First-principles data

r2SCAN+U run on Cu2NiSnO4 (space group P2/m) finished: electron effective mass m_n* (density of states) = 0.58 m₀, effective density of states at the conduction band edge at room temperature = 1.1e+19 cm^-3, CB1–CB2 separation within the CBM spin channel = 1.49 eV, hole effective mass m_p* = 2.1 m₀, hole density-of-states effective mass = 2.9 m₀, effective valence band density of states (300 K) = 1.2e+20 cm^-3
DFT-r2SCAN run on CaCoN (space group P4/mmm) finished: electron effective mass m_n* (density of states) = 2.1 m₀, effective density of states at the conduction band edge at room temperature = 7.5e+19 cm^-3, CB1–CB2 separation within the CBM spin channel = 0.00 eV, hole effective mass m_p* = 0.17 m₀, hole density-of-states effective mass = 0.32 m₀, effective valence band density of states (300 K) = 4.6e+18 cm^-3
r2SCAN+rVV10 run on K2PaBr6 (space group P21/c) finished: electron effective mass m_n* (density of states) = 11 m₀, effective density of states at the conduction band edge at room temperature = 9.6e+20 cm^-3, CB1–CB2 separation within the CBM spin channel = 0.00 eV, energy separation to the opposite-spin conduction band minimum = 0.44 eV, hole density-of-states effective mass = 22 m₀, effective valence band density of states (300 K) = 2.6e+21 cm^-3
r2SCAN+rVV10 run on RaGa2Po4 (space group I422) finished: electron effective mass m_n* (density of states) = 0.21 m₀, effective density of states at the conduction band edge at room temperature = 2.4e+18 cm^-3, energy distance from the lowest conduction band to the next = 2.14 eV, hole effective mass m_p* = 0.30 m₀, hole density-of-states effective mass = 0.44 m₀, effective valence band density of states (300 K) = 7.4e+18 cm^-3
DFT-r2SCAN run on barium stannate (BaSnO3) (space group C2/c) finished: electron effective mass m_n* (density of states) = 0.44 m₀, effective density of states at the conduction band edge at room temperature = 7.3e+18 cm^-3, energy distance from the lowest conduction band to the next = 1.86 eV, hole effective mass m_p* = 12 m₀, hole density-of-states effective mass = 13 m₀, effective valence band density of states (300 K) = 1.1e+21 cm^-3
r2SCAN+U+rVV10 run on Rb3Mn2Br7 (space group I4/mmm) finished: electron effective mass m_n* (density of states) = 0.44 m₀, effective density of states at the conduction band edge at room temperature = 7.4e+18 cm^-3, CB1–CB2 separation within the CBM spin channel = 0.12 eV, hole effective mass m_p* = 3.9 m₀, hole density-of-states effective mass = 5.3 m₀, effective valence band density of states (300 K) = 3.1e+20 cm^-3
r2SCAN+U run on ferric phosphate (FePO4) (space group P63mc) finished: electron effective mass m_n* (density of states) = 6.3 m₀, effective density of states at the conduction band edge at room temperature = 4e+20 cm^-3, CB1–CB2 separation within the CBM spin channel = 0.00 eV, hole effective mass m_p* = 5.5 m₀, hole density-of-states effective mass = 12 m₀, effective valence band density of states (300 K) = 1.1e+21 cm^-3
r2SCAN+rVV10 run on C14H16N2O (space group P-1) finished: electron effective mass m_n* (density of states) = 8.1 m₀, effective density of states at the conduction band edge at room temperature = 5.8e+20 cm^-3, energy distance from the lowest conduction band to the next = 0.00 eV, hole effective mass m_p* = 7.6 m₀, hole density-of-states effective mass = 5.7 m₀, effective valence band density of states (300 K) = 3.4e+20 cm^-3
DFT-r2SCAN run on KH4Cl5 (space group I41/a) finished: electron effective mass m_n* (density of states) = 0.51 m₀, effective density of states at the conduction band edge at room temperature = 9e+18 cm^-3, energy distance from the lowest conduction band to the next = 1.12 eV, hole effective mass m_p* = 6.2 m₀, hole density-of-states effective mass = 11 m₀, effective valence band density of states (300 K) = 8.8e+20 cm^-3
r2SCAN+rVV10 run on Sr2PbS3 (space group Immm) finished: electron effective mass m_n* (density of states) = 1.2 m₀, effective density of states at the conduction band edge at room temperature = 3.1e+19 cm^-3, energy distance from the lowest conduction band to the next = 0.30 eV, hole effective mass m_p* = 0.52 m₀, hole density-of-states effective mass = 2.0 m₀, effective valence band density of states (300 K) = 7e+19 cm^-3
r2SCAN+U run on K2Co3V2O8(OH)2 (space group C2/m) finished: electron effective mass m_n* (density of states) = 16 m₀, effective density of states at the conduction band edge at room temperature = 1.6e+21 cm^-3, CB1–CB2 separation within the CBM spin channel = 0.00 eV, hole effective mass m_p* = 16 m₀, hole density-of-states effective mass = 10 m₀, effective valence band density of states (300 K) = 8.1e+20 cm^-3
DFT-r2SCAN run on PrNdS2F2 (space group P4mm) finished: electron effective mass m_n* (density of states) = 0.45 m₀, effective density of states at the conduction band edge at room temperature = 7.5e+18 cm^-3, energy distance from the lowest conduction band to the next = 1.64 eV, hole effective mass m_p* = 0.68 m₀, hole density-of-states effective mass = 2.0 m₀, effective valence band density of states (300 K) = 7.1e+19 cm^-3
DFT-r2SCAN run on ZrO2 (space group Pnma) finished: electron effective mass m_n* (density of states) = 4.3 m₀, effective density of states at the conduction band edge at room temperature = 2.2e+20 cm^-3, energy distance from the lowest conduction band to the next = 0.00 eV, hole effective mass m_p* = 2.6 m₀, hole density-of-states effective mass = 2.3 m₀, effective valence band density of states (300 K) = 8.9e+19 cm^-3
r2SCAN+rVV10 run on Cs2TlSb (space group P21/m) finished: electron effective mass m_n* (density of states) = 1.4 m₀, effective density of states at the conduction band edge at room temperature = 4.3e+19 cm^-3, energy distance from the lowest conduction band to the next = 0.31 eV, hole effective mass m_p* = 1.3 m₀, hole density-of-states effective mass = 2.2 m₀, effective valence band density of states (300 K) = 8.4e+19 cm^-3
r2SCAN+rVV10 run on K3Ac3ZrS8 (space group R-3m) finished: electron effective mass m_n* (density of states) = 0.89 m₀, effective density of states at the conduction band edge at room temperature = 2.1e+19 cm^-3, energy distance from the lowest conduction band to the next = 0.29 eV, hole effective mass m_p* = 2.9 m₀, hole density-of-states effective mass = 5.9 m₀, effective valence band density of states (300 K) = 3.6e+20 cm^-3
r2SCAN+rVV10 run on Ba2CeInS5 (space group Cmc21) finished: electron effective mass m_n* (density of states) = 0.41 m₀, effective density of states at the conduction band edge at room temperature = 6.7e+18 cm^-3, CB1–CB2 separation within the CBM spin channel = 0.49 eV, hole density-of-states effective mass = 23 m₀, effective valence band density of states (300 K) = 2.8e+21 cm^-3, VB1–VB2 splitting in the spin channel of the VBM = 0.00 eV
DFT-r2SCAN run on Ba6Pd5O15 (space group C2) finished: electron effective mass m_n* (density of states) = 6.0 m₀, effective density of states at the conduction band edge at room temperature = 3.7e+20 cm^-3, energy distance from the lowest conduction band to the next = 0.00 eV, hole density-of-states effective mass = 19 m₀, effective valence band density of states (300 K) = 2.1e+21 cm^-3, energy separation between the two highest valence bands = 0.24 eV
DFT-r2SCAN run on NaCaLuH6 (space group P-6) finished: electron effective mass m_n* (density of states) = 3.4 m₀, effective density of states at the conduction band edge at room temperature = 1.6e+20 cm^-3, energy distance from the lowest conduction band to the next = 0.65 eV, hole effective mass m_p* = 1.7 m₀, hole density-of-states effective mass = 4.2 m₀, effective valence band density of states (300 K) = 2.1e+20 cm^-3
r2SCAN+U run on MgMnSc2O6 (space group R-3) finished: electron effective mass m_n* (density of states) = 9.7 m₀, effective density of states at the conduction band edge at room temperature = 7.5e+20 cm^-3, CB1–CB2 separation within the CBM spin channel = 0.00 eV, energy separation to the opposite-spin conduction band minimum = 0.57 eV, hole effective mass m_p* = 3.2 m₀, hole density-of-states effective mass = 3.6 m₀
DFT-r2SCAN run on RbHgF2 (space group Pm) finished: electron effective mass m_n* (density of states) = 0.94 m₀, effective density of states at the conduction band edge at room temperature = 2.3e+19 cm^-3, energy distance from the lowest conduction band to the next = 2.02 eV, hole effective mass m_p* = 2.1 m₀, hole density-of-states effective mass = 3.4 m₀, effective valence band density of states (300 K) = 1.6e+20 cm^-3
r2SCAN+rVV10 run on C10H17N3PbS2 (space group P-1) finished: electron effective mass m_n* (density of states) = 1.0 m₀, effective density of states at the conduction band edge at room temperature = 2.6e+19 cm^-3, energy distance from the lowest conduction band to the next = 0.27 eV, hole effective mass m_p* = 1.0 m₀, hole density-of-states effective mass = 2.2 m₀, effective valence band density of states (300 K) = 8.3e+19 cm^-3
r2SCAN+rVV10 run on RbPuSiS4 (space group P-1) finished: electron effective mass m_n* (density of states) = 9.1 m₀, effective density of states at the conduction band edge at room temperature = 6.9e+20 cm^-3, CB1–CB2 separation within the CBM spin channel = 0.02 eV, energy separation to the opposite-spin conduction band minimum = 1.60 eV, hole effective mass m_p* = 29 m₀, hole density-of-states effective mass = 12 m₀
r2SCAN+rVV10 run on NH4CaBr3 (space group Pnma) finished: electron effective mass m_n* (density of states) = 0.38 m₀, effective density of states at the conduction band edge at room temperature = 5.8e+18 cm^-3, energy distance from the lowest conduction band to the next = 0.05 eV, hole effective mass m_p* = 1.6 m₀, hole density-of-states effective mass = 1.6 m₀, effective valence band density of states (300 K) = 5.1e+19 cm^-3
r2SCAN+rVV10 run on K2NaGdCl6 (space group Fm-3m) finished: electron effective mass m_n* (density of states) = 24 m₀, effective density of states at the conduction band edge at room temperature = 2.9e+21 cm^-3, CB1–CB2 separation within the CBM spin channel = 0.07 eV, energy separation to the opposite-spin conduction band minimum = 0.99 eV, hole effective mass m_p* = 2.3 m₀, hole density-of-states effective mass = 8.7 m₀